Calculated properties

With DFT (r2SCAN), we obtain for Si on Hf's site in HfSiO4 in I41/amd (charge 0, Cs symmetry) (remark: the structure may be metastable in r2SCAN) a ⟨d(Si–O)⟩ over 4 O neighbors of the defect Si of 1.778 Å and a total spin magnetic moment of 0 μB.
Calculations on the silicon–vacancy complex (Si_{Ga}–V_{Zn}) in IGZO (InGaZnO4) in P2/m (row-ordered Ga/Zn, charge state -1, C1 symmetry) with PBEsol at r2SCAN's lattice yield a ⟨d(Si–O)⟩ over 4 O neighbors of the defect Si of 1.669 Å.